Calculated properties

r2SCAN with spin-orbit coupling predicts that PdAsPo (space group P2<sub>1</sub>3) has a Fermi-surface-averaged spin splitting in r²SCAN of 94 meV.